Q: What does PBEsol give for AlPO4 in I-4, no. 82?
A: The hole conductivity effective mass (directional harmonic mean) is 3.915 m_0.

Q: What does PBE give for Sn2GaTaO6 in P4/mmm, no. 123 (remark: doubtful)?
A: The hole conductivity effective mass (directional harmonic mean) is 0.405 m_0.

Task: estimate the PBE result for CdZnTe2 in Pmm2 (+1.5% biaxial strain in the (001) plane).
Answer: hole conductivity effective mass (directional harmonic mean) 0.152 m_0, strain energy 1.927 meV per atom and mean in-plane stress σ∥ (positive = tensile) 0.686 GPa

Task: estimate the PBEsol result for diopside (CaMgSi2O6) (under biaxial strain of +1% in the (001) plane).
Answer: hole conductivity effective mass (directional harmonic mean) 1.964 m_0, strain energy 1.250 meV per atom and mean in-plane stress σ∥ (positive = tensile) 2.138 GPa

Task: estimate the LAK result for geikielite (MgTiO3) (remark: doubtful).
Answer: hole conductivity effective mass (directional harmonic mean) 2.388 m_0

Q: What does PBEsol give for Ga4AlSbAs4 in I-4m2, no. 119?
A: The hole conductivity effective mass (directional harmonic mean) is 0.074 m_0.

Q: What does GFN1-xTB (tight binding) give for ordered Si0.5Ge0.5 in Pmm2, no. 25 (under biaxial strain of +1.5% in the (001) plane) (remark: doubtful: the gap is so narrow that the bands may be inverted)?
A: The hole conductivity effective mass (directional harmonic mean) is 0.165 m_0.

Task: estimate the r2SCAN result for ordered Mg0.2Zn0.8O in C2/m, no. 12 (under biaxial strain of -0.5% in the (001) plane) (remark: doubtful).
Answer: hole conductivity effective mass (directional harmonic mean) 0.886 m_0

Q: What does PBEsol+U give for K2LiVS4 in Fddd, no. 70 (under biaxial strain of -2% in the (001) plane)?
A: The hole conductivity effective mass (directional harmonic mean) is 1.663 m_0.

Q: What does r2SCAN give for ordered AlP0.75As0.25 in Amm2, no. 38 (+1.2% strain applied along the [010] axis)?
A: The hole conductivity effective mass (directional harmonic mean) is 0.360 m_0, the strain energy is 1.223 meV per atom and the stress along the uniaxial loading direction (positive for tension) is 1.540 GPa.

Task: estimate the PBEsol result for LaBiAl2O6 in P42/mcm (-2% biaxial strain in the (001) plane).
Answer: hole conductivity effective mass (directional harmonic mean) 0.614 m_0, strain energy 10.16 meV per atom and mean in-plane stress σ∥ (positive = tensile) -7.543 GPa

Q: What does LDA give for Ga4Al3As7 in Cm, no. 8 (under biaxial strain of +1.2% in the (100) plane)?
A: The hole conductivity effective mass (directional harmonic mean) is 0.134 m_0, the strain energy is 3.349 meV per atom and the mean in-plane stress σ∥ (positive = tensile) is 1.934 GPa.